DFT results

interstitial carbon near the 4H-SiC(1-100)/SiO2 interface (4H-SiC side of interface 1, 2.4 Å deep, C_1Si_2 in the +2 state, C_1Si_3 in the -2 state) was studied in HSE06 (remark: one site in one model; the defect moves or rebonds away from this site; its depth differs with its charge; this method missed its lab check), where its position of the +1/0 charge transition level relative to the valence-band maximum of 4H-SiC equals 1.38 eV, its thermodynamic charge-transition level ε(+1/0) below the conduction-band minimum of 4H-SiC equals 1.75 eV, its (+1/0) charge transition level above the a-SiO2 VBM equals 3.54 eV, its depth of the (+1/0) defect level below the conduction band edge of amorphous SiO2 equals 3.93 eV, its position of the 0/-1 charge transition level relative to the valence-band maximum of 4H-SiC equals 2.50 eV and its thermodynamic charge-transition level ε(0/-1) below the conduction-band minimum of 4H-SiC equals 0.63 eV.